Compound, Space group, Case, Functional, Result
α-CF4, C2/c, at 0.5 GPa, DFT (LDA), theoretical smallest direct gap 11.03 eV
ZnIn4As4S, R3m, in the ZnGa4As4S lattice, DFT-r2SCAN, theoretical smallest direct gap 0.579 eV
carbon diselenide, P42/mnm, at p = 3 GPa, optB88-vdW, theoretical smallest direct gap 1.539 eV
MgZn2HgTe4, I-4, -, evGW0@r²SCAN, theoretical smallest direct gap 2.062 eV
B2PAs, R3m, "+2.4% equibiaxial strain in (10-10), other strain components zero", evGW@r²SCAN, theoretical smallest direct gap 3.605 eV
TiSn3S8, R-3m, -, rVV10, theoretical smallest direct gap 0.583 eV
C2H6N10S2, P-1, "+1% equibiaxial strain in (001), other strain components zero", HSE06+D3, theoretical smallest direct gap 3.496 eV; ΔE vs. the undeformed cell 0.164 meV/atom; direction-averaged in-plane stress σip (positive for tension) 0.540 GPa
BiAlF6, R-3, -, DD-r²SCANH, theoretical smallest direct gap 9.399 eV; median energy of optical transitions 13.91 eV
BiAs5Se6Te3, P3m1, -, TPSS, theoretical smallest direct gap 0.398 eV
Ca3Sn2O7, I4/mmm, in the Ca3V2O7 lattice, DFT-HSE06, theoretical smallest direct gap 6.704 eV
K2TeF2Cl4, I4/mmm, -, DFT-PBEsol, theoretical smallest direct gap 2.898 eV
Bi3NbO7, C2221, under biaxial strain of +2.4% in the (010) plane, DFT-PBEsol, theoretical smallest direct gap 2.121 eV